Simulation summary

According to HSE06, monoclinic YWN3 (Pm) has a calculated VBM–CBM gap of 1.60 eV.
At the HSE06 level, cubic lanthanum polonide (LaPo) (Fm-3m) shows a mean atomic volume of 36.1 Å3/atom.
According to PBEsol, monoclinic La2TaNbS8 (C2) (remark: doubtful) has a m_h* (harmonic average over directions) of 0.410 m_0.
At the PBEsol level, monoclinic WNb2C3 (Cm) shows a mean atomic volume of 11.0 Å3/atom.
At the LDA level, monoclinic Zr2SSe2Te (Pm) ([001] axis strained uniaxially by +0.8%) shows a mean atomic volume of 24.8 Å3/atom.
According to MS1, Mg2VO3 (C2/m) has a net spin moment of 0.00 μ_B/atom.
At the TM level, tetragonal MgPbC4N4S4 (I-4) shows a CBM effective mass of 1.60 m_0.
At the LDA (VWN)+SOC level, NbPt2 (Fd-3m) shows a near-Fermi-level density of states (DOS, window half-width ≈ 0.2 eV) of 1.214 states/eV per atom.
According to OFR2, Bi2O2Se (I4/mmm) (at 7.5 GPa) has a calculated lowest direct band-gap energy E_dir of 1.669 eV.
According to HSE06, trigonal Pb2SnS2Te (P-3m1) ([0001] axis strained uniaxially by -1.2%) has a unit cell dimension a of 4.325 angstrom, a c-axis length of 10.43 angstrom, a density of 7.122 g/cm3, an average nearest-neighbor distance of 3.004 angstrom, a shortest Te–X distance (X in the first shell) of 3.203 angstrom and a longest Te–X distance (X = first-shell neighbor) of 3.203 angstrom.
According to rVV10, monoclinic V2CAsP (P2/m) has a mean atomic volume of 13.1 Å3/atom.
According to PBEsol, BaNiPF (P4/nmm) has a formation enthalpy of -1.97 eV/atom.
At the LDA level, tetragonal HfZr3Ni2 (P4mm) shows a calculated VBM–CBM gap of 0.00 eV.
At the HSE06 level, rhombohedral WNbS2Se2 (R3m) (remark: doubtful: it includes the strain energy of another functional's geometry) shows a formation enthalpy of -0.88 eV/atom.
According to r²SCAN+D4, hexagonal InGaO3 (P63/mmc) (+0.75% shear strain between [0001] and [11-20]) has a static ε_r of 11.6.
At the r²SCAN level, rhombohedral CsLuTe2 (R-3m) shows a static ε_r of 11.8.